Computed values

HSE06 hybrid DFT predicts that the (v(O) + Ti(Hf)) complex in ferroelectric orthorhombic HfO2 (most stable geometry for each charge state) (remark: not checked against measurements) has a relaxation volume in charge state +1 with the Fermi level at the valence band maximum of -2.6 Å^3 and a relaxation volume in charge state +1 with the Fermi level at the conduction band minimum of -1.2 Å^3.

HSE06 hybrid DFT gives N(O) in cassiterite (SnO2) (most stable geometry for each charge state) (remark: not checked against measurements) a relaxation volume in charge state -1 with the Fermi level at the valence band maximum of 3.5 Å^3, a relaxation volume in charge state -1 with the Fermi level at the conduction band minimum of -5.3 Å^3, a linear strain dependence of the formation energy under in-plane biaxial tension on (001), defect charge -1, Fermi level pinned at the valence band edge of -54 meV/% and a strain coefficient of the formation energy for uniaxial stress along [100], tension positive, charge state q = -1, E_F = VBM of -11 meV/%.

HSE06 hybrid DFT predicts that Na(i) in alpha-quartz SiO2 [P3221, no. 154] (most stable configuration on the diffusion path) (remark: not checked against measurements) has a relaxation volume in charge state +1 with the Fermi level at the valence band maximum of 13.3 Å^3 and a relaxation volume in charge state +1 with the Fermi level at the conduction band minimum of 30.1 Å^3.

r2SCAN meta-GGA predicts that the (v(Al) + Si(Al)) complex in wurtzite AlN (most stable configuration on the diffusion path) (remark: a rival form or path lies close; not checked against measurements) has a relaxation volume in charge state -2 with the Fermi level at the valence band maximum of 1.7 Å^3 and a relaxation volume in charge state -2 with the Fermi level at the conduction band minimum of -11.8 Å^3.

GGA-PBEsol gives Fe(i) in β-Ga2O3 [C2/m, no. 12] (most stable configuration on the diffusion path) (remark: a rival form or path lies close; not checked against measurements) a relaxation volume in charge state +2 with the Fermi level at the valence band maximum of 14.9 Å^3 and a relaxation volume in charge state +2 with the Fermi level at the conduction band minimum of 29.5 Å^3.

RPBE predicts that Ti(Ni) in fcc Ni (remark: this method missed its lab check) has a trace of the relaxation volume tensor of 3.7 Å^3, a biaxial strain coefficient of the formation energy, (111) plane, tensile strain positive of -59 meV/% and a strain derivative of the defect formation energy under uniaxial tension along [100] of -12 meV/%.

r2SCAN meta-GGA gives Ni(i) in diamond cubic Si (most stable configuration on the diffusion path) (remark: a rival form or path lies close; this method missed its lab check) a relaxation volume of the defect with charge 0 of 4.4 Å^3.

HSE06 hybrid DFT gives the (Zn(Ga) + Li(Zn)) complex in indium gallium zinc oxide InGaZnO4 [P2/m, no. 10] (chemically ordered cations, lowest-energy relaxed structure in each charge state) (remark: not checked against measurements) a relaxation volume in charge state -1 with the Fermi level at the valence band maximum of 1.5 Å^3 and a relaxation volume in charge state -1 with the Fermi level at the conduction band minimum of -2.2 Å^3.

HSE06 hybrid DFT predicts that O(i) in 3C-SiC [F-43m, no. 216] (most stable configuration on the diffusion path) (remark: depends on the cell's size; not checked against measurements) has a relaxation volume of the defect with charge 0 of 10.1 Å^3.

GGA-PBEsol gives F(i) in Pt [Fm-3m, no. 225] (most stable configuration on the diffusion path) (remark: this method missed its lab check) a trace of the relaxation volume tensor of 15.6 Å^3.

r2SCAN meta-GGA predicts that the (v(C) + As(C)) complex in diamond (C) (most stable geometry for each charge state) has a relaxation volume in charge state +1 with the Fermi level at the valence band maximum of 5.4 Å^3, a relaxation volume in charge state +1 with the Fermi level at the conduction band minimum of 6.3 Å^3, a linear strain dependence of the formation energy under in-plane biaxial tension on (001), defect charge +1, Fermi level pinned at the valence band edge of -274 meV/%, a strain sensitivity of the defect formation energy under [110] uniaxial tensile stress, signed minimum over orientations (q = +1, Fermi level at VBM) of -287 meV/% and a strain coefficient of the formation energy (tension positive) for uniaxial loading along [110] with free lateral relaxation, most positive over orientations, charge +1, Fermi level at E_V of 17 meV/%.

r2SCAN meta-GGA predicts that Ga(i) in 3C-GaP (most stable geometry for each charge state) (remark: not checked against measurements) has a relaxation volume in charge state +2 with the Fermi level at the valence band maximum of 22.4 Å^3, a relaxation volume in charge state +2 with the Fermi level at the conduction band minimum of 16.3 Å^3, a linear strain dependence of the formation energy under in-plane biaxial tension on (001), defect charge +2, Fermi level pinned at the valence band edge of -141 meV/% and a strain coefficient of the formation energy for uniaxial stress along [110], tension positive, charge state q = +2, E_F = VBM of -69 meV/%.